Task: estimate the HSE03 result for a Li substitutional on Cu (Li_Cu) in Cu3AsS4 (space group P-43m, #215) (1/12 substitution).
Answer: density of states within about 0.4 eV of the Fermi energy 0.182 states/eV per atom

Q: What does N12-SX give for Mo2C (dimolybdenum carbide) (space group P-31m, #162)?
A: The density of states within about 0.4 eV of the Fermi energy is 0.496 states/eV per atom.

Task: estimate the GGA-PBEsol result for Al substituting for Ga in TaPd9Ga2 (space group P4/mmm) (1 in 8).
Answer: density of states within about 0.4 eV of the Fermi energy 0.491 states/eV per atom

Task: estimate the r2SCAN+SOC result for a neutral Ta-on-W antisite (next to 8 Ta) in Ta7W5 (space group Cmmm) (24-atom cell).
Answer: density of states within about 0.4 eV of the Fermi energy 0.858 states/eV per atom

Task: estimate the r²SCAN result for the neutral Ni vacancy (V_Ni) in ScNi4Zn (space group F-43m, #216) (cell size N_atoms = 24).
Answer: density of states within about 0.4 eV of the Fermi energy 0.779 states/eV per atom

Task: estimate the HSE06+D3(BJ) result for W2TiMoS8 (space group Pmm2, #25).
Answer: density of states within about 0.4 eV of the Fermi energy 0.169 states/eV per atom

Q: What does WC give for an O substitutional on N (O_N) (site 3 of 8) in ordered Ta0.5Nb0.5N (space group P3m1, #156) (12.5% O substitution)?
A: The density of states within about 0.4 eV of the Fermi energy is 0.276 states/eV per atom.

Task: estimate the HSE result for a Pd substitutional on Pt (Pd_Pt) (4-fold site) in Ba2Pt3AuGa4 (space group P-4m2, #115) (1/12 substitution).
Answer: density of states within about 0.4 eV of the Fermi energy 0.459 states/eV per atom